Simulation summary

Compound  Space group  System  Theory  Result
Y₂ScN₃  P3̄m1  -  DFT (r2SCAN)  ΔHf -1.98 eV/atom
W₂Mn₃Si  P6₃/mmc  (213̄0) slab  DFT (r2SCAN)  γ_surf 2.64 J/m^2
GdBiO₃  Pnma  -  DFT (r2SCAN)  compression modulus 115 GPa
Sc₃CuO  Cmcm  -  DFT (r2SCAN)  magnetization M 0.00 μB/atom